DFT results

SrPd₂Sn₂ in P2₁/m by r²SCAN → DOS at the Fermi level (SOC included) 0.48 per eV per atom
YHfPt₄Ga₂ in P6̄m2 by r²SCAN → DOS at the Fermi level (SOC included) 0.43 per eV per atom
Mo₃Te₂S₄ in P3m1 by r2SCAN+rVV10 → DOS at the Fermi level (SOC included) 0.09 per eV per atom
Sc₅IrAg₄ in P4/mmm by r²SCAN → DOS at the Fermi level (SOC included) 0.71 per eV per atom
Rh₄Pt₃ in Imm2 by r²SCAN → DOS at the Fermi level (SOC included) 1.51 per eV per atom, cohesive energy including spin-orbit coupling 5.23 eV per atom
Pt₅B₂ in C2/c by r²SCAN → DOS at the Fermi level (SOC included) 0.39 per eV per atom, cohesive energy including spin-orbit coupling 5.63 eV per atom
PuPtGe in Imm2 by r²SCAN → DOS at the Fermi level (SOC included) 0.81 per eV per atom
Pd5BiAs in P4/mmm by r²SCAN → DOS at the Fermi level (SOC included) 0.58 per eV per atom
La₅Si₂Bi₂ in Cmce by r2SCAN+rVV10 → DOS at the Fermi level (SOC included) 0.68 per eV per atom
MgMnPt₆ in P4/mmm by r²SCAN → DOS at the Fermi level (SOC included) 0.75 per eV per atom, cohesive energy including spin-orbit coupling 5.02 eV per atom
Cs₂InW₃O₁₂ in R3̄m by r²SCAN → DOS at the Fermi level (SOC included) 0.47 per eV per atom
Hf₆GaSn₂ in P6̄2m by r²SCAN → DOS at the Fermi level (SOC included) 0.50 per eV per atom
RhPdSn in P6₃/mmc by r²SCAN → DOS at the Fermi level (SOC included) 0.37 per eV per atom
Mg₂Pt₃Zn₄ in C2/m by r²SCAN → DOS at the Fermi level (SOC included) 0.29 per eV per atom, cohesive energy including spin-orbit coupling 3.30 eV per atom
TiTaNb in Fmm2 by r²SCAN → DOS at the Fermi level (SOC included) 1.40 per eV per atom, cohesive energy including spin-orbit coupling 6.13 eV per atom
CaNiSb₂ in P4/nmm by r²SCAN → DOS at the Fermi level (SOC included) 0.55 per eV per atom